According to r2SCAN, Mg4Ni3Sn8 [No. 115] has a real part of the dielectric constant at a wavelength of 633 nm of -14 and an imaginary relative permittivity (2nk) at 633 nm of 24.
According to r2SCAN, LiGe [No. 141] has a real part of the dielectric constant at a wavelength of 633 nm of 2.2 and an imaginary relative permittivity (2nk) at 633 nm of 26.
At the r2SCAN level, ZrNbNi [No. 11] shows a real part of the dielectric constant at a wavelength of 633 nm of -6.8 and an imaginary relative permittivity (2nk) at 633 nm of 28.
At the r2SCAN level, BaPdCuP2 [No. 119] shows a real part of the dielectric constant at a wavelength of 633 nm of 0.69 and an imaginary relative permittivity (2nk) at 633 nm of 11.
According to r2SCAN, Y3Mg3PdPt2 [No. 189] has a real part of the dielectric constant at a wavelength of 633 nm of -4.6 and an imaginary relative permittivity (2nk) at 633 nm of 16.
According to r2SCAN, Sr2HfPd3Sb4 [No. 115] has a real part of the dielectric constant at a wavelength of 633 nm of 4.0 and an imaginary relative permittivity (2nk) at 633 nm of 12.
According to r2SCAN, Pd6InSb [P4/mmm] has a real part of the dielectric constant at a wavelength of 633 nm of -9.5 and an imaginary relative permittivity (2nk) at 633 nm of 34.
At the r2SCAN level, Ca2Au3Ga2 [No. 63] shows a real part of the dielectric constant at a wavelength of 633 nm of -8.3 and an imaginary relative permittivity (2nk) at 633 nm of 13.
At the r2SCAN+rVV10 level, Pd4InSb12 [No. 204] shows a real part of the dielectric constant at a wavelength of 633 nm of -2.2 and an imaginary relative permittivity (2nk) at 633 nm of 24.
According to r2SCAN, Ca2NiAs2 [No. 12] has a real part of the dielectric constant at a wavelength of 633 nm of 5.4 and an imaginary relative permittivity (2nk) at 633 nm of 13.
According to r2SCAN, Ag5CuSe4 [No. 71] has a real part of the dielectric constant at a wavelength of 633 nm of 5.9 and an imaginary relative permittivity (2nk) at 633 nm of 3.5.
At the r2SCAN level, Sc6CSe5 [No. 12] shows a real part of the dielectric constant at a wavelength of 633 nm of 1.9 and an imaginary relative permittivity (2nk) at 633 nm of 4.3.